Computed values

Task: estimate the DFT (r2SCAN) result for BSe₃Y₄ in Cmmm.
Answer: elongation of the Wulff shape 1.04, degree of flatness of the equilibrium particle shape 1.024, proportion of the equilibrium particle surface occupied by the dominant facet type 67 %, mean surface energy of the equilibrium morphology 0.72 J/m^2, formation energy E_f of 5 nm NPs -1.550 eV atom⁻¹ and ECS sphericity 0.81

Task: estimate the DFT (r2SCAN) result for hafnium zirconium carbide (HfZr₃C₂) in R3̄m.
Answer: elastic shear modulus 75 GPa and elastic modulus 191 GPa

Task: estimate the r²SCAN+rVV10 result for AsSSc in P4/nmm.
Answer: density ρ 4.67 g/cm³, formation energy ΔEcp relative to the most competing phases 31 meV per atom, E_coh 5.01 eV atom⁻¹ and electronic DOS g(EF) 0.08 per eV per atom

Q: What does DFT (r2SCAN) give for the (101̄0) surface of bismuth zirconium telluride (BiZr₄Te₃) in P6̄m2?
A: The specific surface energy is 0.8 J/m^2.

Q: What does DFT (r2SCAN) give for ramsdellite-type O₂Ti(100)?
A: The specific surface energy is 0.7 J/m^2.
In experiments on O2Ti (rutile, P42/mnm), the mean surface energy is 2.2 J/m² (surface enthalpy).

Q: What does r²SCAN+U give for MgNi2O3 in Immm?
A: The elastic shear modulus is 117 GPa and the elastic modulus is 294 GPa.

Q: What does hybrid DFT (HSE06) give for Ge₈MgMn₃O₄S₂₄Sr₈ in I4̄?
A: The calculated Eg^SOC is 3.43 eV.

Task: estimate the r²SCAN+rVV10 result for intermetallic Ca₃Pd₂Ga₉ in Immm.
Answer: net spin moment 0.0 μB/atom

Q: What does DFT (r2SCAN) give for the (411) surface of tantalum vanadium silicide (Ta₄VSi₃) in I4/mcm?
A: The work function φ is 4.2 eV.

Q: What does r²SCAN+U give for maricite-type NaNiO₄P?
A: The elastic shear modulus is 50 GPa and the elastic modulus is 130 GPa.

Q: What does DFT (r2SCAN) give for interstitial Au in Ta6S in P-1 (remark: with one S atom pushed out of its site, with the framework broken)?
A: The Eb of one added Au atom is -2.30 eV.

Task: estimate the DFT (r2SCAN) result for intermetallic Ta₁₁Al₄ in P2/m.
Answer: average volume per atom 17 Å3/atom

Task: estimate the DFT (r2SCAN) result for the (131) surface of scandium tungsten carbide (Sc₂WC₂) in C2/c.
Answer: specific surface energy 1.7 J/m^2

Task: estimate the DFT (r2SCAN) result for intermetallic LiSr₈(310) in I4/mmm (remark: perhaps lowered by a distortion).
Answer: specific surface energy 0.4 J/m^2

Q: What does DFT (r2SCAN) give for the (123) surface of VIr2Al8 in Immm?
A: The work function φ is 4.6 eV.

Q: What does DFT (r2SCAN) give for the (10-10) surface of CoNiSb2 in P-3m1?
A: The work function φ is 4.8 eV.

Task: estimate the r²SCAN+rVV10 result for VS2 in P63/mmc (remark: the magnetic order is undecided).
Answer: site magnetic moment (max.) 0.90 μB, magnetic polarization J 0.21 T, absolute DOS spin polarization at EF 29 % and E(lowest non-FM order) − E(FM) 0.0 meV per magnetic atom

Task: estimate the DFT (r2SCAN) result for intermetallic BaSrAg₃ in Cmcm.
Answer: density ρ 5.95 g/cm³, formation energy ΔEcp relative to the most competing phases 7 meV per atom, E_coh 2.77 eV atom⁻¹ and electronic DOS g(EF) 0.47 per eV per atom

Q: What does DFT (r2SCAN) give for silver magnesium hafnium oxide (AgMg₁₅Hf₈O₃₂) in Cm?
A: The density ρ is 5.56 g/cm³, the formation energy ΔEcp relative to the most competing phases is 107 meV per atom and the E_coh is 6.16 eV atom⁻¹.

Q: What does DFT (PBEsol) give for bismuth scandium telluride (BiSc₄Te₃) in I4/mmm?
A: The net spin moment is 0.0 μB/atom.

Task: estimate the DFT (r2SCAN) result for BiZrO4 in P-1.
Answer: E_f -2.4 eV atom⁻¹

Q: What does DFT (r2SCAN) give for CsFO₃U(001) in P2₁/m?
A: The specific surface energy is 0.1 J/m^2.

Task: estimate the r²SCAN+rVV10 result for intermetallic GaSn₂Bi in R3m.
Answer: calculated Eg 0.0 eV

Task: estimate the DFT (r2SCAN) result for S₂Sc₃Se₂ in C2/m.
Answer: net spin moment 0.0 μB/atom